## Ag2ZnSnS4 (I-4), Ag vacancy, site 2c at 0 0.5 0.25
DD-RSH-CAM results
remark: further charges may be stable
transition level above valence band (+1/-1): 0.40 eV
transition level below conduction band (+1/-1): 1.73 eV

## Pb2CuO9PS (P21/m)
DFT (r2SCAN) results
formation energy: -1.61 eV/atom

## ZnSeO3 (Pbca), (100) slab, top layer O, then Se
DFT (r2SCAN) results
outer atoms move out from slab middle (O): 0.00 Å

## ZnMg3Te4 (P-43m), H_i center
hybrid DFT (HSE06) results
transition level above valence band (+1/-1): 1.40 eV
transition level below conduction band (+1/-1): 1.42 eV